Compound & Symmetry & Case & Theory & Remark & Result \\
\hline
titanium indium arsenide Ti4InAs3 & P6_3/mmc & - & WC & - & density of states within about 0.4 eV of the Fermi level 0.667 states/eV per atom \\
PuPt2 intermetallic & Fd-3m & - & HISS & doubtful: the average over energy may be far from the value at the Fermi level itself, and can even change the other way & density of states within about 0.2 eV of the Fermi level 0.716 states/eV per atom \\
Ga4AlBN6 & R3 & - & PBEsol & - & volume 10.1 Å³ per atom \\
Ba2CoPO6 & Fm-3m & at the lattice parameters of Sr2CoPO6 & PBEsol & - & bulk modulus 245 GPa \\
LaErLi2Si2 & P-3m1 & on the lattice of LaErCu2Si2 & HSE06 & - & net magnetic moment 0.51 μB per atom \\
Sr3HfTiMnO9 & P3m1 & - & PBEsol & - & volume 12.0 Å³ per atom \\
CdSbP & C2 & - & PET-OMat-S (machine-learned potential) & - & bulk modulus 31 GPa \\
NbFe2Co8 intermetallic & C2/m & +5.4% [010]/[100] shear strain & BEEF-vdW & - & net magnetic moment 1.31 μB per atom \\